DFT results

At the GGA-PBEsol level, the neutral B interstitial in Sc2HfIr9 (P4/mmm) (24-atom simulation cell) shows a density of states within about 0.4 eV of the Fermi energy of 0.739 states/eV per atom.

According to r²SCAN, a neutral Hf monovacancy (site 1 of 4) in Hf4Nb2TiC7 (Imm2) (28-atom simulation cell) has a density of states within about 0.4 eV of the Fermi energy of 0.228 states/eV per atom.